Calculated properties

| Formula | Symmetry | System | Functional | Remark | Result |
|---|---|---|---|---|---|
| monoclinic NbTaIn2O8 | P2 | (010)-plane biaxial strain: -0.75% | PBEsol | - | total energy per atom referenced to zero strain 1.184 meV/atom; average in-plane normal stress (+ tensile, − compressive) -2.100 GPa |
| tetragonal GaIr2Hf | I4/mmm | - | MACE-MPA-0 (machine-learned potential) | - | formation enthalpy -0.81 eV per atom |
| cubic BaTiF6 (barium hexafluorotitanate) | Fm-3m | - | vdW-DF-cx | without LO-TO splitting | highest optical phonon frequency at Γ 629 1/cm |
| cubic Lu2BaO4 | Fd-3m | - | r²SCAN+D3(BJ)-ATM | - | static dielectric constant 15.4 |
| monoclinic Pt2Ni2W | C2/m | - | SCAN | - | electronic DOS in a window of about ±0.4 eV centered on the Fermi energy 0.839 states/eV per atom |
| MgCdGe2As4 | I-4 | +2% uniaxial strain along [100], other dimensions held | r2SCAN | - | lowest optical phonon frequency at Γ (imaginary shown as negative) 60.55 1/cm |
| hexagonal Cd3AgLa2 | P-6m2 | - | HISS+SOC | - | electronic DOS in a window of about ±0.2 eV centered on the Fermi energy 0.573 states/eV per atom |
| C15 HfNi2 | Fd-3m | - | r²SCAN+rVV10 | - | computed band gap Eg 0.00 eV |
| monoclinic TiHfZn2N4 | P2/m | - | N12 | - | GH 76.99 GPa; E_VRH 206.9 GPa; highest Gamma-point phonon wavenumber of the calculated cell 679.1 1/cm; VRH Poisson's ratio 0.344; aggregate compressional wave velocity VP 6.205 km/s; polycrystalline transverse sound velocity 3.027 km/s |
| rhombohedral LuNaSe2 | R-3m | - | HSE06 | - | computed band gap Eg 2.78 eV |
| monoclinic Mg2Ca2Si3Ge3 | Pm | - | PET-OMAD-S (machine-learned potential) | - | polycrystalline transverse sound velocity 2.358 km/s; Debye temperature from elastic constants 277.9 K |
| scheelite-type barium molybdate | I41/a | - | PET-OMAD-S (machine-learned potential) | - | GH 24.13 GPa; E_VRH 63.80 GPa; elastic modulus C11 92.07 GPa; elastic modulus C12 53.81 GPa; elastic modulus C13 42.62 GPa; elastic modulus C33 80.32 GPa |